Compound  Symmetry  System  Functional  Mean distance from N to 2 O neighbours (for the defect's N) [Å]
monoclinic zirconia  No. 14  nearest-neighbor Ga_Zr–N_O pair, charge state +2, 3-fold coordinated O site, C1 symmetry  HSE06 at r2SCAN's lattice  1.411
m-hafnium oxide  -  nearest-neighbor N_O–Sn_Hf pair, charge state +4, 3-fold coordinated O site, C1 symmetry  HSE06 at r2SCAN's lattice  1.343